Calculated properties

PET-MAD-S 1.6 (machine-learned potential) predicts that ordered Hf0.5Zr0.5Si [Pmc2_1] has an energy relative to the composition-weighted average of HfSi and ZrSi in their Pnma forms of 5.489 meV atom⁻¹.